Computed values

| formula | symmetry | system | functional | remark | result |
|---|---|---|---|---|---|
| tetragonal Al₈NP₇ | P4̄m2 | neutral oxygen in an interstitial position, 64 atoms per supercell, pure elements as reference | LDA | doubtful: it includes the strain energy of another functional's geometry | E_form -2.7 eV |
| Heusler ScPd2Sn | Fm-3m | (110) surface, 11.5 Å film | r2SCAN-L | doubtful: it includes the strain energy of another functional's geometry | surface energy 1.1 J/m² |
| rhombohedral K₃LaBr₆ | R3̄ | - | SOGGA | - | average electronic part of the relative permittivity 2.671; mean long-wavelength refractive index 1.634; signed birefringence (nε − nω) 0.041 |
| cubic TaVRuAl | F4̄3m | (110) slab, 4.4 Å slab | r²SCAN | - | density of states N(E) averaged over approximately EF ± 0.2 eV 0.777 states/eV per atom; spin polarization near the Fermi level 37.51 %; highest spin moment of any atom 2.283 μ_B |
| FeCo2Ga | Fm-3m | Zn substituting for Co, 12.5% Zn | r²SCAN | - | density of states N(E) averaged over approximately EF ± 0.4 eV 0.328 states/eV per atom; spin polarization near the Fermi level -9.21 %; cell spin magnetic moment 20.85 μ_B; highest spin moment of any atom 2.940 μ_B |
| rhombohedral ordered Sc₀.₅In₀.₂₅Ga₀.₂₅N | R3m | neutral vacancy on the nitrogen sublattice (next to 6 Sc), 32 atoms per supercell, pure elements as reference | HSE06 | doubtful: it includes the strain energy of another functional's geometry | E_form 4.6 eV |
| rhombohedral Mg₃Rh₃Bi | R3̄m | - | r²SCAN | - | density of states N(E) averaged over approximately EF ± 0.4 eV 0.412 states/eV per atom |
| hexagonal Ca₃InN₃ | P6₃/m | neutral vacancy on the indium sublattice, 28 atoms per supercell, pure elements as reference | r²SCAN | - | E_form 3.5 eV |
| rhombohedral Ti₄Ru | R3̄m | (112̄0) slab, 4.4 Å slab | HSE06 | - | theoretical energy band gap 0.0 eV |
| rhombohedral ordered In₀.₂₅Ga₀.₇₅P₀.₂₅As₀.₇₅ | R3m | (112̄0) slab, 10.1 Å slab | HSE06 | - | theoretical minimum direct energy gap 1.673 eV |
| orthorhombic Ba₂MgBi₂ | Cmc2₁ | (100) slab, 9.9 Å slab | PBEsol | - | surface energy 0.7 J/m² |
| monoclinic Sr₆S₅Se | C2/m | substitutional lutetium on the strontium site (site 1 of 2), 1 out of 24 | SevenNet-l3i5 (machine-learned potential) | - | substitutional energy 0.1 eV |
| orthorhombic KScRu₂O₆ | Imm2 | (100) slab, 5.6 Å slab | SevenNet-l3i5 (machine-learned potential) | - | surface energy 0.5 J/m² |
| cubic V₆IrAu | Pm3̄ | - | HSE06 | - | atomic volume 14 Å^3/atom |
| tetragonal BaAg₂Sn₂ | I4/mmm | substitutional rubidium on the barium site, 1 out of 5 | r²SCAN | - | density of states N(E) averaged over approximately EF ± 0.4 eV 0.402 states/eV per atom |
| monoclinic CsHf₂Br₉ | P2/c | substitutional selenium on the bromine site (site 2 of 5), 1 out of 36 | vdW-DF-cx | - | cell spin magnetic moment 1 μ_B; highest spin moment of any atom 0.817 μ_B |
| cubic Pd₆Zn₂B | Fm3̄m | (111) slab, 4.6 Å slab | r²SCAN | - | theoretical energy band gap 0.0 eV |
| tetragonal Rb₃Mn₂Br₇ | I4/mmm | (100) slab, 7.9 Å slab | PBEsol | not the ground state | highest spin moment of any atom 4.475 μ_B |
| Ir2In3 | - | (0001) film, about 11 Å thick, with Cd for the outermost In | PBEsol | - | density of states N(E) averaged over approximately EF ± 0.2 eV 0.453 states/eV per atom |
| monoclinic RbAgO₂ | C2/c | (100) slab, 16.3 Å slab | r2SCAN+D3(BJ) | - | EA 4.5 eV |
| orthorhombic P₂S₃ | Pmn2₁ | free-standing 2D crystal, thickness 1 layer | r2SCAN+D3(BJ) | doubtful | mh* (harmonic average over directions) 1.557 mₑ |
| Pb8SSe3Te4 | R-3m | Cl substituting for Se, 1 in 6 | PBEsol | - | substitutional energy -0.2 eV |
| rhombohedral Ta₃Mo₄ | R3̄m | (0001) slab, 6.5 Å slab | PET-OMat-S (machine-learned potential) | - | surface energy 3.2 J/m² |
| PdNi3 | C2/m | - | r²SCAN | - | atomic volume 12 Å^3/atom |
| rhombohedral Sc₆ReO₁₂ | R3̄ | (101̄1) slab, 11.7 Å slab | HISS | - | ionization potential 6.8 eV |
| orthorhombic RuCo₄Ni₃ | Pmm2 | (110) slab, 6.1 Å slab | PBEsol | - | density of states N(E) averaged over approximately EF ± 0.2 eV 1.405 states/eV per atom; spin polarization near the Fermi level -39.22 %; highest spin moment of any atom 1.799 μ_B |
| InSiTe₃ | - | neutral vacancy on the indium sublattice in a sheet, 30 atoms per supercell, pure elements as reference | LDA | doubtful: it includes the strain energy of another functional's geometry | E_form 3.1 eV |
| orthorhombic Sc₃GaO₆ | Cmc2₁ | substitutional cadmium on the gallium site, 1 out of 4 | r²SCAN | - | cell spin magnetic moment 1 μ_B; highest spin moment of any atom 0.339 μ_B |
| WMo2Co2 | I4mm | - | HSE06 | - | density of states N(E) averaged over approximately EF ± 0.2 eV 0.346 states/eV per atom; spin polarization near the Fermi level -13.35 %; highest spin moment of any atom 1.550 μ_B |
| monoclinic Pt₂Pd₂Ni₅ | C2/m | - | HISS | - | density of states N(E) averaged over approximately EF ± 0.2 eV 0.298 states/eV per atom; spin polarization near the Fermi level -30.78 %; highest spin moment of any atom 1.290 μ_B |
| TaRhAl2 | P4/mmm | (110) surface, 8.3 Å film | SOGGA | - | density of states N(E) averaged over approximately EF ± 0.2 eV 0.553 states/eV per atom |
| monoclinic ordered InAl₂.₅Ga₀.₅BP₅ | Cm | - | HSE06 | - | theoretical energy band gap 1.1 eV |